Formula & Symmetry & Case & Functional & Result \\
\hline
Ni3InAl2 & P4/mmm & (101) surface, 11.1 Å film & hybrid DFT (HSE06) & calculated band gap 0.0 eV \\
NbI3Br & C2/m & - & rVV10 & bulk modulus 20 GPa \\
Zr4InC2S & P-6m2 & neutral S-on-C antisite, 32-atom cell, from the pure elements & SevenNet-l3i5 (machine-learned potential) & formation energy -0.8 eV \\
CF₂Y₂ & P-3m1 & (11-20)-oriented surface, film thickness 5.4 Å & DFT (r2SCAN) & surface energy 1.8 J/m2 \\